Calculated properties

NbS3 [P2_1/m]
functional: optB86b-vdW
mass density: 4.33 g/cm^3
E_compound − E_competing phases: 38 meV atom⁻¹
total DOS at the Fermi energy: 0.30 per eV per atom
measured: NbS3 (distorted ZrSe3 type, P-1): density = 4.143 g/cm³

PTeI [P63mc]
functional: vdW-DF3-opt2
mass density: 5.39 g/cm^3
E_compound − E_competing phases: 78 meV atom⁻¹

ThRhSi3 [I4mm]
functional: r²SCAN
mass density: 7.93 g/cm^3
E_compound − E_competing phases: -11 meV atom⁻¹
cohesive energy of the solid: 5.90 eV per atom
total DOS at the Fermi energy: 0.31 per eV per atom

Y2OsBI [P-6m2]
functional: GGA-PBE
mass density: 7.47 g/cm^3
E_compound − E_competing phases: 89 meV atom⁻¹
cohesive energy of the solid: 5.51 eV per atom
total DOS at the Fermi energy: 0.58 per eV per atom

La(OH)2Br [P2_1/m]
functional: r²SCAN
mass density: 4.91 g/cm^3
E_compound − E_competing phases: -48 meV atom⁻¹
cohesive energy of the solid: 4.82 eV per atom

Bi2MnO6 [P312]
functional: r²SCAN+U
mass density: 7.90 g/cm^3
E_compound − E_competing phases: 42 meV atom⁻¹

WOsB4 [P-6m2]
functional: r²SCAN
mass density: 12.50 g/cm^3
E_compound − E_competing phases: 61 meV atom⁻¹
cohesive energy of the solid: 7.11 eV per atom
total DOS at the Fermi energy: 0.29 per eV per atom

langbeinite (K2Mg2(SO4)3)
functional: r²SCAN
mass density: 2.84 g/cm^3
E_compound − E_competing phases: -28 meV atom⁻¹
cohesive energy of the solid: 4.63 eV per atom
measured: density = 2.829 g/cm³ (langbeinite)

PbFCl-type YOCl
functional: optB86b-vdW
mass density: 4.65 g/cm^3
E_compound − E_competing phases: -109 meV atom⁻¹

Hf2CoGa8 [P4/mmm]
functional: r²SCAN
mass density: 9.15 g/cm^3
E_compound − E_competing phases: 11 meV atom⁻¹
cohesive energy of the solid: 4.01 eV per atom
total DOS at the Fermi energy: 0.36 per eV per atom

B1 AgCl
functional: r²SCAN
mass density: 5.58 g/cm^3
E_compound − E_competing phases: -51 meV atom⁻¹
cohesive energy of the solid: 2.73 eV per atom
measured: density = 5.56 g/cm³ (cerargyrite, given as specific gravity), cohesive energy = 127 kcal/mol, or 2.75 eV per atom

NaHf4P5 [R-3m]
functional: r²SCAN
mass density: 7.72 g/cm^3
E_compound − E_competing phases: 30 meV atom⁻¹
cohesive energy of the solid: 5.57 eV per atom
total DOS at the Fermi energy: 0.22 per eV per atom

PdTa2Se6 [C2/m]
functional: r²SCAN+rVV10
mass density: 7.79 g/cm^3
E_compound − E_competing phases: -14 meV atom⁻¹
cohesive energy of the solid: 4.93 eV per atom
total DOS at the Fermi energy: 0.14 per eV per atom

RaBaO2 [Fd-3m]
functional: r²SCAN
mass density: 7.33 g/cm^3
E_compound − E_competing phases: 5 meV atom⁻¹
cohesive energy of the solid: 4.93 eV per atom

Ga2I3 [P2_1/c]
functional: r²SCAN+rVV10
mass density: 4.70 g/cm^3
E_compound − E_competing phases: 9 meV atom⁻¹
cohesive energy of the solid: 2.52 eV per atom

CaPd3 [Pm-3m]
functional: r²SCAN
mass density: 8.74 g/cm^3
cohesive energy of the solid: 4.12 eV per atom
total DOS at the Fermi energy: 0.724 per eV per atom